First-principles data

## step from cyclo[CCH2CH2CHCCH2CHCH]* and O* (initial state) to cyclo[CCH2CHCHCCH2CHCH]* and OH* (final state) on the Rh(100) facet
harmonic transition-state theory on optB88-vdW//rev-vdW-DF2 results
remark: the same calculation in rev-vdW-DF2 missed its lab check on barriers
200 °C forward rate constant per site at unit coverages, log10(k/s⁻¹): 1.7
300 °C forward rate constant per site at unit coverages, log10(k/s⁻¹): 3.6
400 °C forward rate constant per site at unit coverages, log10(k/s⁻¹): 4.9
log10 of the reverse reaction rate per site in s⁻¹ at unit coverages and 300 °C: 1.8

## a-SiO2 surface at a coverage of 4.1 OH/nm², band of the bend of CH bonded to two C and Ru (mixed with the C-C stretch of CH bonded to two C and Ru; the 2nd highest in wavenumber of 4 such; 2 modes per cell) at the reacting site before the step O-H* + O-Ru(C5H5)* → (O)2Ru* + CpH (earlier: RuCp2 binds at O-H and loses Cp as CpH), in-plane cell area of 1.5 nm²
PBEsol results
remark: not checked against measurements; one small patch, and a learned potential made the glass; rough, from few k-points
IIR per cell (in-plane, x + y): 3.9 km/mol

## ferroelectric LiNbO3, Pd interstitial
DD-RSH-CAM results
remark: this charge state isn't settled
distance between Pd and its nearest neighbor O in the +6 charge state: 1.92 Å

## tetragonal SrTiO3 (I4/mcm), Ti-site Mo, total magnetic moment 0 μB for q = +2 and 1 μB for q = +1
r²SCAN results
remark: depends on the cell's size; may include a distortion of the host itself
generalized coordinate change ΔQ, charge states +2/+1: 1.50 amu^½ Å
largest single-atom relaxation between charge states +2 and +1: 0.07 Å